Computed values

Q: What does DFT (r2SCAN) give for WC-type VN (space group P-6m2)?
A: The energy of formation is -1.36 eV/atom.
As measured, VN (B1, Fm-3m) has a formation enthalpy of -217.3 kJ/mol.

Task: estimate the HSE06 with spin-orbit coupling where it matters, at 300 K result for Al2Ge3O9 (space group P321) (carriers: electrons).
Answer: density-of-states mass of the electrons in HSE06 0.48 mₑ

Q: What does DFT (r2SCAN) give for Hf3Si (space group P42/n)?
A: The volume is 19.8 Å³/atom.

Q: What does r2SCAN+rVV10 give for NaBaBiB2O6 (space group P-1)?
A: The density is 5.41 g/cm³, the energy above competing phases is 47 meV/atom and the cohesive energy is 5.62 eV/atom.

Q: What does DFT (r2SCAN) give for diamond-cubic Ge (space group Fd-3m)?
A: The density is 5.28 g/cm³, the energy above competing phases is 1 meV/atom and the cohesive energy is 3.88 eV/atom.
Experiment gives it a density of 5.35 g/cm³ (diamond type) and a cohesive energy of 3.85 eV per atom (diamond, 0 K).

Task: estimate the DFT (PBEsol) result for Sn3Ti4CaO12 (space group P-1).
Answer: energy of formation -2.57 eV/atom

Task: estimate the DFT (r2SCAN) result for AlOsRu6Ti6 (space group R-3m).
Answer: net moment 0.00 μB/atom

Task: estimate the DFT (r2SCAN) result for a (1 0 1)-oriented Ga5ZnHfP7 surface (space group C222).
Answer: adsorption energy of whole CH4 in r2SCAN -0.64 eV

Task: estimate the hybrid DFT (HSE06) result for Mg2PtO4 (space group I-42d).
Answer: calculated least direct gap 3.82 eV

Q: What does G0W0 with spin-orbit coupling give for Cr4BiAgO14 (space group I4)?
A: The calculated band gap is 3.21 eV.

Task: estimate the the study of a defect (r2SCAN, against HSE06's band edges) result for interstitial nickel (Ni(i)) in tetragonal garnet calcium metagermanate.
Answer: defect's formation energy in mid-gap, under the growth that favours it 2.12 eV and mid-gap cost of interstitial Ni from its element 2.12 eV

Q: What does DFT (r2SCAN) give for potassium tellurate (space group Pbcn)?
A: The energy of formation is -1.56 eV/atom.